Simulation summary

According to LAK on r²SCAN geometries, crystalline InGaZnO$_4$ (R3m) containing 7.7×10²⁰ cm⁻³ of substitutional Tl on 6.25% of the Zn positions (crystal with separate Ga and Zn layers, neutral dopants in a periodic supercell, undoped r2SCAN lattice parameters, without SOC) (remark: not checked against measurements) has a band-unfolding weight on the Fermi surface of 53 %, a projection of the band onto Tl atoms at the Fermi surface of 22 % and a band weight on replaced host atom (undoped, at FS) of 0.5 %.